| crystal | method | remark | dimerization energy per dimer, negative if bound [eV] |
|---|---|---|---|
| gaseous AlFBr2 | HSE06-D3(BJ)//r²SCAN+rVV10 | only r2SCAN+rVV10 has a lab check's verdict | -1.92 |